Formula & Symmetry & Case & Functional & Intrinsic resistivity at 300 K [μΩ-cm] \\
\hline
Lu2WMo & P4mm & on the lattice of Sc2WMo & DFT-PBEsol & 21.1 \\